Computed values

## Pb4Ti2ZrSnO12 (space group Fmm2, orthorhombic)
SevenNet-0 (machine-learned potential) results
remark: doubtful: the cell and its end members may not have kept one structure
E_mix (ref. Pb2TiSnO6 and Pb2TiZrO6, both Pmm2): -7.112 meV atom⁻¹